- Sr2Bi [I4/mmm], (103) surface, ending in Sr over Sr and Bi and, on the other side, ending in Sr over Bi: r2SCAN+rVV10 mean surface energy 0.69 J/m², mean tensile surface stress averaged over directions 0.5 N/m
- V6GeSb (100) [Pm-3], outermost layer V, subsurface V2Ge and, on the other side, outermost layer V2Sb, subsurface V: r²SCAN mean surface energy 2.22 J/m², mean tensile surface stress averaged over directions 2.8 N/m
- Sc5GeSe5 [C2/m], (20-1) surface, ending in Sc3GeSe2 over Sc2Se3 and, on the other side, ending in Sc2Se3 over Sc3GeSe2: r²SCAN mean surface energy 0.61 J/m², mean tensile surface stress averaged over directions 1.3 N/m
- C15 HfCr2 (100), outermost layer 2 Cr, subsurface Hf and, on the other side, outermost layer Hf, subsurface 2 Cr: r²SCAN mean surface energy 2.37 J/m², mean tensile surface stress averaged over directions -0.4 N/m
- Sc4Pd2CuGa (0001) [R-3m], outermost layer Cu, subsurface Sc and, on the other side, outermost layer Sc, subsurface Pd: r²SCAN mean surface energy 1.49 J/m², mean tensile surface stress averaged over directions 1.4 N/m
- Ir4Ge5 (100) [P-4c2], outermost layer Ge, subsurface Ge and Ge and, on the other side, outermost layer Ge, subsurface Ge and 4 Ir: r²SCAN mean surface energy 1.93 J/m², mean tensile surface stress averaged over directions 1.6 N/m
- Nb5Si3B (0001) [P6_3/mcm], outermost layer Nb3Si3, subsurface Nb2B and, on the other side, outermost layer Nb2B, subsurface Nb3Si3: r²SCAN mean surface energy 2.54 J/m², mean tensile surface stress averaged over directions 1.2 N/m
- V4OF11 (010) [P1], outermost layer 2 F, subsurface V2OF and, on the other side, outermost layer 2 F, subsurface V2F2: r2SCAN+U mean surface energy 0.94 J/m², filled surface states above valence top 0.52 eV, mean tensile surface stress averaged over directions -0.1 N/m
- ZrCo3B2 (10-11) [R-3m], outermost layer Co, subsurface 2 B and, on the other side, outermost layer 2 B, subsurface Zr: r²SCAN mean surface energy 2.92 J/m², mean tensile surface stress averaged over directions 2.9 N/m
- Zr2FeNiIr2Al2 (101) [P-4m2], outermost layer 2 Zr, subsurface 2 Ir and, on the other side, outermost layer FeNi, subsurface 2 Al: r²SCAN mean surface energy 1.96 J/m², mean tensile surface stress averaged over directions 3.0 N/m
- WAl4 (010) [Cm], outermost layer Al, subsurface 2 Al and, on the other side, outermost layer W, subsurface Al: r²SCAN mean surface energy 1.61 J/m², mean tensile surface stress averaged over directions 1.6 N/m
- YAlSi (001) [Cmcm], outermost layer YSi, subsurface Al and, on the other side, outermost layer Al, subsurface YSi: r²SCAN mean surface energy 1.26 J/m², mean tensile surface stress averaged over directions 1.1 N/m
- Ca2Cu6P5 (001) [I4/mmm], outermost layer a half-occupied layer of P, subsurface 2 Cu, P and Ca and, on the other side, outermost layer a half-occupied layer of P, subsurface Ca: r²SCAN mean surface energy 0.99 J/m², mean tensile surface stress averaged over directions 1.6 N/m
- Co3InN [Pm-3m], (111) surface, ending in Co3In over N and, on the other side, ending in N over Co3In: r²SCAN mean surface energy 1.48 J/m², mean tensile surface stress averaged over directions 1.9 N/m
- Bi2IrO6 (100) [Pc], outermost layer a half-occupied layer of O, subsurface Bi and, on the other side, outermost layer a half-occupied layer of O, subsurface O and Ir: r²SCAN mean surface energy 1.04 J/m², mean tensile surface stress averaged over directions -0.3 N/m
- SrAgZn (011) [Imm2], outermost layer SrAg, subsurface Zn and, on the other side, outermost layer Sr, subsurface Zn: r²SCAN mean surface energy 0.54 J/m², mean tensile surface stress averaged over directions 0.5 N/m
- Mn3Al2B2 [Cmmm], (010) surface, ending in Mn over Al and, on the other side, ending in Al over Mn: r²SCAN mean surface energy 1.89 J/m², mean tensile surface stress averaged over directions 3.0 N/m
- Cu8O7 (110) [Cm], outermost layer O, subsurface 2 Cu, O, O, 2 Cu, O, O, 2 Cu and O and, on the other side, outermost layer O, subsurface 2 Cu and O: r²SCAN mean surface energy 1.11 J/m², mean tensile surface stress averaged over directions 0.2 N/m
- Cu2ZnGeTe2S2 (001) [Fmm2], outermost layer 2 Cu, subsurface 2 S and, on the other side, outermost layer 2 Te, subsurface Ge: r²SCAN mean surface energy 0.45 J/m², mean tensile surface stress averaged over directions 0.5 N/m
- Ca10Al6Ge9 (10-11) [R-3m], outermost layer a half-occupied layer of Al, subsurface Ca2Al2 and, on the other side, outermost layer a half-occupied layer of Al, subsurface 2 Ca: r²SCAN mean surface energy 0.90 J/m², mean tensile surface stress averaged over directions 0.5 N/m
- Sc4HfAg3 (001) [P4/mmm], outermost layer Sc, subsurface Ag and Sc and, on the other side, outermost layer Ag, subsurface Sc: r²SCAN mean surface energy 1.33 J/m², mean tensile surface stress averaged over directions 0.8 N/m
- InZr3N2 (10-11) [P6_3/mmc], outermost layer In (out of InZrN), subsurface Zr, ZrN (out of InZrN), Zr, N, InN (out of InZrN) and Zr and, on the other side, outermost layer Zr (out of InZrN), subsurface N, In (out of InZrN), Zr, Zr, ZrN (out of InZrN) and N: r²SCAN mean surface energy 1.66 J/m², mean tensile surface stress averaged over directions 2.5 N/m
- ScFe6Ga6 (101) [Immm], outermost layer Ga, subsurface Ga and 4 Fe and, on the other side, outermost layer ScFe2Ga2, subsurface Ga: r²SCAN mean surface energy 1.72 J/m², mean tensile surface stress averaged over directions 0.5 N/m
- HfSe (10-10) [P-6m2], outermost layer Hf, subsurface Se and, on the other side, outermost layer Se, subsurface Hf: r²SCAN mean surface energy 1.57 J/m², mean tensile surface stress averaged over directions 2.2 N/m
- CaZn2Ge2 (101) [I4/mmm], outermost layer Ca, subsurface Zn and, on the other side, outermost layer Zn, subsurface Ge: r²SCAN mean surface energy 0.82 J/m², mean tensile surface stress averaged over directions 1.3 N/m
- D024 ZrPt3 (10-11) [P6_3/mmc], outermost layer a half-occupied layer of Pt, subsurface ZrPt3 and, on the other side, outermost layer a half-occupied layer of Pt, subsurface ZrPt: r²SCAN mean surface energy 2.24 J/m², mean tensile surface stress averaged over directions 2.7 N/m
- CaTaO2N (100) [Pmc2_1], outermost layer N, subsurface Ta and, on the other side, outermost layer CaO, subsurface N: r²SCAN mean surface energy 1.47 J/m², filled surface states above valence top 0.93 eV, mean tensile surface stress averaged over directions -0.1 N/m
- Cu2TiS4 (001) [Imma], outermost layer 2 S, subsurface 2 Cu and, on the other side, outermost layer Cu, subsurface 2 S: r²SCAN mean surface energy 0.41 J/m², mean tensile surface stress averaged over directions -0.1 N/m
- Zr3NiRhPdAl3 (10-10) [P-6], outermost layer a half-occupied layer of Al, subsurface ZrNiAl, Al and Rh and, on the other side, outermost layer a half-occupied layer of Al, subsurface Pd: r²SCAN mean surface energy 2.07 J/m², mean tensile surface stress averaged over directions 1.2 N/m
- Ba7Ge6 (010) [Pnma], outermost layer a half-occupied layer of Ba, subsurface Ba and Ge and, on the other side, outermost layer a half-occupied layer of Ba, subsurface BaGe2: r²SCAN mean surface energy 0.68 J/m², mean tensile surface stress averaged over directions 0.5 N/m
- Ag4Cu3F10 (103) [I4/mmm], outermost layer Ag, subsurface F and, on the other side, outermost layer F, subsurface Ag, F and CuF: r²SCAN mean surface energy 0.48 J/m², mean tensile surface stress averaged over directions 0.8 N/m
- Cu3V2O9(O2) [C2/m], (100) surface, ending in O over 2 O and O and, on the other side, ending in 2 O over 4 Cu: r²SCAN mean surface energy 0.67 J/m², mean tensile surface stress averaged over directions 1.0 N/m